DFT results

When Y3NiGa3Sn2 in P-62m is calculated with r²SCAN, the average volume per atom is 21.6 A^3/atom.
We ran PBEsol on InAl4N2P3 in R3m and found that its G_H is 45.21 GPa, its Young's modulus E in the Hill approximation is 118.3 GPa, its elastic constant C11 is 163.8 GPa, its elastic constant C12 is 71.54 GPa, its elastic constant C13 is 59.24 GPa and its elastic constant C33 is 221.9 GPa.
When YSc4In2N7 in C2/m is calculated with r2SCAN+SOC, the enthalpy of formation is -1.49 eV atom⁻¹.
When a neutral Ge-on-Si antisite in La2Ni2GeSi in P4mm (24-atom cell) is calculated with rev-vdW-DF2, the mean density of states in a window of roughly ±0.4 eV centred on E_F is 0.845 states/eV per atom.
We ran PBEsol on a (110)-oriented surface of Co2ZnAl3 in P4/mmm (thickness t = 6.1 Å) and found that its E_vac − E_F is 4.70 eV.
We ran PBEsol on CSn2Pb in Pmn2_1 and found that its enthalpy of formation is 0.67 eV atom⁻¹.
We ran PBEsol on a (010)-oriented surface of Rh5Cu in C2/m (thickness t = 3.8 Å) and found that its surface energy is 2.63 J/m2.
We ran HSE06 on the (11-20) surface of Co3Ni2Ag in P-6m2 (6.4 Å film) (remark: doubtful: the cells may be in different spin or electronic states, so their differences needn't come from the stated change) and found that its magnetic moment per atom is 1.31 μB/atom.